Computed values

Crystal, Symmetry, Case, Functional, Remark, Core-level Si 2p binding-energy shift (relative to the perfect crystal) [eV], Initial-state part of the Si 2p shift (relative to the perfect crystal) [eV], Final-state (screening) part of the Si 2p shift (relative to the perfect crystal) [eV]
α-quartz SiO2, "P3_221, No. 154", "(N_O + F_i) complex, charge 0, atom: Si with 3 O at 1.61 Å and 1 N at 1.71 Å, 1.7 Å from the defect", r2SCAN ΔSCF, such values missed their lab check; the frozen core may make Si's shifts 10 to 20% too large, -0.25, -0.11, -0.14